LAK on r2SCAN geometries gives an In atom (bonded to 5 O; 3.19 Å from the defect) at an O vacancy (charge 0; the missing O was bonded to 2 In and 1 Zn; nearest metals Zn at 1.7 Å, In at 1.7 Å, In at 2.1 Å, In at 3.2 Å and In at 3.4 Å) in amorphous In-Zn oxide (In:Zn = 1:1) (remark: such values missed their lab check, which had only other elements; a learned potential made the glass) a C_Q (e²qQ/h) of ¹¹⁵In of 267 MHz.

rev-vdW-DF2 gives Si3H8 adsorbed on Si-terminated C54-TiSi2(111) precovered with 8.8 Si per nm² (1.36 nm² cell) a net QTAIM charge on the adsorbate of -0.06 e, an adsorption-induced work function change of -0.05 eV and an upper end of the adsorbate's harmonic vibrational spectrum of 2150 cm-1.

r2SCAN+rVV10 predicts that the nonpolar orthorhombic Pbcn polymorph of HfO₂ in which Nb occupies 12.5% of the metal positions and N occupies 6.25% of the anion positions (σ = 0, single SQS configuration, Hf₂₈Nb₄O₆₀N₄) (remark: not checked against measurements) has a pseudocubic short-axis length of 4.890 Å, a middle pseudocubic lattice parameter of 5.183 Å and a maximum pseudocubic lattice parameter of 5.713 Å.

rev-vdW-DF2 gives an ordered monolayer of the carboxylic acid C13H26O2 (R-COOH → RCOO* + H*, R = dodecyl, H* on a surface anion) on clean Cu₂O(111) surface (coverage 4.84 molecules nm⁻², 3 per surface cell) (remark: not checked against measurements; a non-stoichiometric surface may be more stable; not every molecule is bonded to the surface; protons moved, so the layer isn't quite the equation's product; includes a rearrangement of the surface) an average reaction energy per adsorbate (uncoated surface and gas as reference, negative = favourable) of -2.22 eV and a SAM formation energy per area vs the unfunctionalized surface and gas-phase precursor (favorable when negative) of -10.7 eV/nm².

r2SCAN gives an In atom (bonded to 6 O; 3.22 Å from the defect) at interstitial H (charge +1; as a hydroxyl; nearest metals In at 2.7 Å, In at 2.8 Å, In at 3.1 Å, In at 3.2 Å and In at 3.2 Å) in amorphous In₂O₃ (remark: such values missed their lab check, which had only other elements; a learned potential made the glass; includes a lasting rearrangement of the glass) a C_Q (e²qQ/h) of ¹¹⁵In of -74 MHz and an asymmetry parameter η of the electric field gradient tensor of 0.74.

LAK gives TiAl₂ (I4₁/amd) (r2SCAN lattice parameters and atomic positions) a ρ₀λ product along a (constant mean free path approximation) of 17.0 ×10⁻¹⁶ Ω m², a resistivity–mean free path product for transport along c, constant-λ approximation of 37.0 ×10⁻¹⁶ Ω m² and a ρλ product (constant mean free path, from the direction-averaged conductivity) of 20.8 ×10⁻¹⁶ Ω m².

LAK on r2SCAN geometries predicts that an O atom (bonded to 1 In, 1 Ga and 1 Zn at 1.82 to 2.08 Å) in amorphous mixed oxide of indium, gallium and zinc in the atomic proportions 3:1:2 (melt-quench model no. 3, without defects) (remark: such values missed their lab check; a learned potential made the glass) has a ¹⁷O quadrupole coupling C_Q (eQV_zz/h) of 4.39 MHz.

CCSD(T)//ωB97X-D3(BJ) gives the gas-phase ion-pair formation e⁻ + SnH2(tBu) → SnH(tBu)⁺ + H⁻ + e⁻ (remark: not checked against measurements) a thermochemical threshold at 0 K of 8.84 eV.